r²SCAN run on tetragonal InGaSb2 (space group P-4m2), +5.4% shear strain between [110] and [001] (remark: without LO-TO splitting) finished: highest phonon wavenumber at q = 0 (without LO–TO splitting) = 213 cm^-1
r²SCAN run on tetragonal NbMo7 (space group I4/mmm) finished: calculated energy band gap = 0.0 eV
HSE06+D3(BJ) run on trigonal MoVS2Se2 (space group P3m1), at 1 GPa finished: atomic volume = 17 Å³ per atom
r²SCAN run on orthorhombic Y2MnRe3Al4C2 (space group Fmmm) finished: enthalpy of formation = -0.3 eV/atom
GGA-PBEsol run on tetragonal RhNiP (space group P4/nmm) finished: enthalpy of formation = -0.7 eV/atom
CHGNet 0.3.0 (machine-learned potential) run on rhombohedral SnSi3 (space group R-3m), -1.5% biaxial strain in the (0001) plane finished: lowest optical phonon frequency at Γ (imaginary shown as negative) = -27.72 cm^-1
SOGGA11 run on SrOs2O6 (space group P-31m) finished: modulus of rigidity (Hill average) = 31.88 GPa, Young's modulus (Voigt–Reuss–Hill average) = 84.64 GPa, elastic tensor component C11 = 179.0 GPa, elastic tensor component C12 = 94.52 GPa, elastic tensor component C13 = 41.76 GPa, elastic tensor component C33 = 90.61 GPa
r2SCAN+D3(BJ) run on monoclinic HfGe3S2Se6 (space group Pm) finished: Hf-site bond length averaged over the 6 nearest neighbours = 2.621 angstrom
HISS run on antiperovskite Lu3AlC (space group Pm-3m) finished: density of states within about 0.2 eV of the Fermi energy = 0.092 states/eV per atom
GGA-PBEsol run on Ti3Zn2In (space group P4/mmm) finished: enthalpy of formation = -0.2 eV/atom
PBEsol+DMFT run on tetragonal Ti2Rh (space group I4/mmm) finished: long-time d-shell moment in the paramagnet (maximum over sites) = 0.036 μB, largest instantaneous d-shell magnetic moment = 1.624 μB, mass enhancement m*/m = 1.145
MN12-L run on 2H-AlN, +0.75% shear strain between [0001] and [1-100] finished: calculated lowest direct bandgap = 5.293 eV [experiment: unstrained AlN (2H, P63mc): band gap 6.2 eV (300 K)]
LDA run on monoclinic Ta4SiC (space group P2/m) finished: density of states within about 0.4 eV of the Fermi energy = 0.441 states/eV per atom
r²SCAN run on monoclinic ScSbO4 (space group P2/c) (remark: doubtful: two programs disagree under PBEsol) finished: harmonic mean of the directional hole effective masses = 2.613 m_0
HSE06 run on hexagonal MnCuGa (space group P63/mmc), +2.4% biaxial strain in the (11-20) plane finished: magnetization M = 1.4 μ_B/atom
GGA-PBEsol run on cubic TiTaWPt (space group F-43m) finished: K0 = 239 GPa